DFT results

crystal & symmetry & system & functional & result \\
\hline
SrPbMgH6 & P3m1 & +1.2% shear strain between [0001] and [1-100] & TM & median energy of the optical transitions 4.478 eV \\
delafossite silver aluminate & R$\bar{3}$m, no. 166 & uniaxially strained by +1.5% along [11$\bar{2}$0] & r2SCAN meta-GGA & median energy of the optical transitions 5.380 eV; energy relative to the unstrained cell 2.052 meV/atom; uniaxial stress, positive in tension 4.131 GPa \\
Sr$_{2}$HfPtO$_{6}$ & Fm$\bar{3}$m, no. 225 & pressure: 5 GPa & HSE06+BSE & median energy of the optical transitions 7.423 eV \\
ordered Si$_{0.5}$Ge$_{0.5}$O$_{2}$ & I$\bar{4}$, no. 82 & - & optB88-vdW & median energy of the optical transitions 10.72 eV \\
Cs$_{4}$BiAsO$_{5}$ & Cm, no. 8 & at the lattice parameters of Cs$_{4}$BiSbO$_{5}$ & HSE06+BSE & median energy of the optical transitions 7.212 eV \\
Y$_{2}$VAsO$_{8}$ & I$\bar{4}$, no. 82 & - & r2SCAN meta-GGA & median energy of the optical transitions 8.408 eV \\
MgZn5Se6 & R32 & - & DFT (PBEsol) & median energy of the optical transitions 4.711 eV; hole mass (harmonic mean over directions) 0.175 m_e \\
chalcopyrite MgSiAs2 & I-42d & +1.5% shear strain between [100] and [001] & r2SCAN meta-GGA & median energy of the optical transitions 4.534 eV; energy relative to the unstrained cell 0.787 meV/atom; shear stress 0.720 GPa \\
Y$_{2}$ZnSnO$_{6}$ & C2/m, no. 12 & pressure: 2.5 GPa & r2SCAN meta-GGA & median energy of the optical transitions 9.072 eV \\
Ba$_{2}$MgSeO$_{6}$ & Fm$\bar{3}$m, no. 225 & - & r2SCAN meta-GGA & median energy of the optical transitions 10.00 eV \\
In$_{2}$PbZrO$_{6}$ & R3, no. 146 & - & G0W0+BSE & median energy of the optical transitions 6.531 eV \\
Rb$_{2}$AgBiF$_{6}$ & Fm$\bar{3}$m, no. 225 & at the lattice parameters of Rb$_{2}$AgYF$_{6}$ & DFT (PBEsol) & median energy of the optical transitions 7.884 eV \\
Mg$_{2}$CdO$_{3}$ & P2/m, no. 10 & - & r2SCAN-L & median energy of the optical transitions 9.023 eV \\
N & C2221 & at 1 GPa & rev-vdW-DF2 & median energy of the optical transitions 10.63 eV \\
H$_{8}$TiN$_{2}$F$_{6}$ & P$\bar{3}$m1, no. 164 & pressure: 2 GPa & r2SCAN+D3(BJ) & median energy of the optical transitions 12.39 eV \\
Sb2Te3 & I41md & on the lattice of In2Te3 & r2SCAN meta-GGA & median energy of the optical transitions 1.754 eV \\
InAlGe$_{2}$O$_{7}$ & C2/m, no. 12 & - & DFT (PBEsol) & median energy of the optical transitions 9.674 eV \\
Cs4Au2PBi & Amm2 & on the lattice of Cs4Ag2PBi & DFT (PBEsol) & median energy of the optical transitions 2.930 eV \\
LaAlSiO$_{5}$ & C2/c, no. 15 & - & LAK & median energy of the optical transitions 11.64 eV \\
ZnGaNO & Pca2$_{1}$, no. 29 & - & r2SCAN meta-GGA & median energy of the optical transitions 8.178 eV \\
BeAg2GeTe3S & P1 & on the lattice of BeAg2SnTe3S & DFT (PBEsol) & median energy of the optical transitions 2.611 eV \\
CuNbO$_{3}$ & P2$_{1}$/c, no. 14 & under biaxial strain of +2% in the (001) plane, other dimensions fixed & r2SCAN meta-GGA & median energy of the optical transitions 3.411 eV; energy relative to the unstrained cell 10.31 meV/atom; mean in-plane stress, positive in tension 7.429 GPa \\
Ga$_{2}$AlN$_{2}$P & Imm2, no. 44 & under biaxial strain of +1% in the (010) plane, other dimensions fixed & DFT (PBEsol) & median energy of the optical transitions 5.444 eV; energy relative to the unstrained cell 2.619 meV/atom; mean in-plane stress, positive in tension 3.113 GPa \\
SiC$_{2}$N$_{4}$ & Pn$\bar{3}$m, no. 224 & +2.4% equibiaxial strain in (111) & r2SCAN+rVV10 & median energy of the optical transitions 6.999 eV; energy relative to the unstrained cell -4.420 meV/atom; mean in-plane stress, positive in tension -0.428 GPa \\
Ca$_{2}$AuO$_{2}$I & R$\bar{3}$m, no. 166 & -0.75% equibiaxial strain in (10$\bar{1}$0) & r2SCAN meta-GGA & median energy of the optical transitions 7.049 eV; energy relative to the unstrained cell 0.940 meV/atom; mean in-plane stress, positive in tension -0.810 GPa \\
ScB$_{3}$N$_{4}$ & Amm2, no. 38 & ordered Imm2 structure & OFR2 & median energy of the optical transitions 5.547 eV \\
MgZnHfO$_{4}$ & Cm, no. 8 & - & DFT (PBEsol) & median energy of the optical transitions 8.751 eV \\
Rb$_{3}$ReO$_{4}$ & Imm2, no. 44 & uniaxially strained by -1.2% along [001] & r2SCAN meta-GGA & median energy of the optical transitions 7.289 eV; energy relative to the unstrained cell 0.410 meV/atom; uniaxial stress, positive in tension -0.378 GPa \\
Pb$_{2}$GeO$_{4}$ (lead orthogermanate) & I4/mmm, no. 139 & at the lattice parameters of Ca$_{2}$GeO$_{4}$ & r2SCAN meta-GGA & median energy of the optical transitions 6.907 eV \\
Rb$_{2}$GeBr$_{3}$Cl$_{2}$I & P1, no. 1 & Cm ordering, 40% unlike pairs & DFT (PBEsol) & median energy of the optical transitions 6.801 eV; energy relative to the Cm order with 60% unlike pairs 1.201 meV/atom \\
Li$_{5}$AgS$_{4}$ & C2/m, no. 12 & - & TM & median energy of the optical transitions 1.875 eV \\
Sb$_{2}$SeO$_{6}$ & Ccce, no. 68 & - & Hartree-Fock & median energy of the optical transitions 14.45 eV \\